Simulation summary

* ZnHSe (C2/m): r²SCAN+rVV10 mh* along b 0.64 mₑ, m*h,a 0.65 mₑ